When NiMg2F6 (P4_2/mnm) (T/K = 300) is calculated with r²SCAN+U, the upper cut-off frequency enclosing 50% of the integrated spectral thermal conductivity κ(ω) is 109 1/cm and the upper cut-off frequency enclosing 90% of the integrated spectral thermal conductivity κ(ω) is 255 1/cm.
We ran r²SCAN on AlZnGd3S7 (P6_3) (T/K = 600) and found that its upper cut-off frequency enclosing 50% of the integrated spectral thermal conductivity κ(ω) is 36 1/cm and its upper cut-off frequency enclosing 90% of the integrated spectral thermal conductivity κ(ω) is 92 1/cm.
We ran r²SCAN on Sr3AlO4F (I4/mcm) (at 300 K) and found that its upper cut-off frequency enclosing 50% of the integrated spectral thermal conductivity κ(ω) is 86 1/cm and its upper cut-off frequency enclosing 90% of the integrated spectral thermal conductivity κ(ω) is 386 1/cm.
When Y2TlCsS4 (P-6m2) (T/K = 300) is calculated with r²SCAN+rVV10, the upper cut-off frequency enclosing 50% of the integrated spectral thermal conductivity κ(ω) is 77 1/cm and the upper cut-off frequency enclosing 90% of the integrated spectral thermal conductivity κ(ω) is 152 1/cm.
We ran r²SCAN+rVV10 on AgCsO (I4/mmm) (T/K = 300) and found that its upper cut-off frequency enclosing 50% of the integrated spectral thermal conductivity κ(ω) is 29 1/cm and its upper cut-off frequency enclosing 90% of the integrated spectral thermal conductivity κ(ω) is 65 1/cm.
When MgKSb (P4/nmm) (T/K = 600) is calculated with r²SCAN+rVV10, the upper cut-off frequency enclosing 50% of the integrated spectral thermal conductivity κ(ω) is 51 1/cm and the upper cut-off frequency enclosing 90% of the integrated spectral thermal conductivity κ(ω) is 106 1/cm.
When Mg4Te3S (Pmm2) (at 300 K) is calculated with r²SCAN+rVV10, the upper cut-off frequency enclosing 50% of the integrated spectral thermal conductivity κ(ω) is 37 1/cm and the upper cut-off frequency enclosing 90% of the integrated spectral thermal conductivity κ(ω) is 76 1/cm.
We ran r²SCAN+U on CoCaP2O7 (P-1) (T/K = 300) and found that its upper cut-off frequency enclosing 50% of the integrated spectral thermal conductivity κ(ω) is 75 1/cm and its upper cut-off frequency enclosing 90% of the integrated spectral thermal conductivity κ(ω) is 292 1/cm.
When NbAg3Te2Se2 (Cmm2) (T/K = 300) is calculated with r²SCAN+rVV10, the upper cut-off frequency enclosing 50% of the integrated spectral thermal conductivity κ(ω) is 19 1/cm and the upper cut-off frequency enclosing 90% of the integrated spectral thermal conductivity κ(ω) is 46 1/cm.
We ran r²SCAN on monoclinic silver antimony sulfide (C2/c) (T/K = 300) and found that its upper cut-off frequency enclosing 50% of the integrated spectral thermal conductivity κ(ω) is 22 1/cm and its upper cut-off frequency enclosing 90% of the integrated spectral thermal conductivity κ(ω) is 82 1/cm.
When Mn3PSe8 (R-3m) (T/K = 300) is calculated with r²SCAN+rVV10, the upper cut-off frequency enclosing 50% of the integrated spectral thermal conductivity κ(ω) is 51 1/cm and the upper cut-off frequency enclosing 90% of the integrated spectral thermal conductivity κ(ω) is 111 1/cm.
When half-Heusler NiHfSi (T/K = 300) is calculated with r²SCAN, the upper cut-off frequency enclosing 50% of the integrated spectral thermal conductivity κ(ω) is 49 1/cm and the upper cut-off frequency enclosing 90% of the integrated spectral thermal conductivity κ(ω) is 107 1/cm.